## Cs2ZnO2 in I4/mmm, no. 139
r2SCAN meta-GGA results
electronic permittivity by r2SCAN: 3.02

## La(OH)2Br in P21/m, no. 11
r2SCAN meta-GGA results
electronic permittivity by r2SCAN: 3.63

## PbMg2I6 in P-31m, no. 162
r2SCAN meta-GGA results
electronic permittivity by r2SCAN: 4.50

## RbVO2(OH)2 in Fdd2, no. 43
r2SCAN meta-GGA results
electronic permittivity by r2SCAN: 2.54

## PbBi2O6 in P-31m, no. 162
r2SCAN meta-GGA results
electronic permittivity by r2SCAN: 5.83

## aragonite-type PbCO3
r2SCAN meta-GGA results
electronic permittivity by r2SCAN: 3.84

## C11H6O10 in P21/c, no. 14
r2SCAN meta-GGA results
electronic permittivity by r2SCAN: 2.14

## Rb2Sn2O3 in R-3m, no. 166
r2SCAN meta-GGA results
electronic permittivity by r2SCAN: 4.53

## CaP2SO9 in P21
r2SCAN meta-GGA results
electronic permittivity by r2SCAN: 2.47

## LuBi3(AsO4)4 in P-4m2, no. 115
r2SCAN meta-GGA results
electronic permittivity by r2SCAN: 4.16

## Rb2PdF6 in Fm-3m, no. 225
r2SCAN meta-GGA results
electronic permittivity by r2SCAN: 2.27

## takedaite (Ca3(BO3)2)
r2SCAN meta-GGA results
electronic permittivity by r2SCAN: 3.01

## PoOCl2 in P21/m, no. 11
r2SCAN meta-GGA results
electronic permittivity by r2SCAN: 4.21

## NaLuO2 in C2/c, no. 15
r2SCAN meta-GGA results
electronic permittivity by r2SCAN: 3.52

## Na2MoO4 in I-42d, no. 122
r2SCAN meta-GGA results
electronic permittivity by r2SCAN: 2.39

## Sr2AuO2I in R-3m, no. 166
r2SCAN meta-GGA results
electronic permittivity by r2SCAN: 3.91